Calculated properties

According to PBEsol, Ta2NbSi (Ama2) (remark: doubtful: the cell and its end members may not have kept one structure) has a mixing energy relative to Nb3Si and Ta3Si in the Pm-3n structure of 1.108 meV/atom.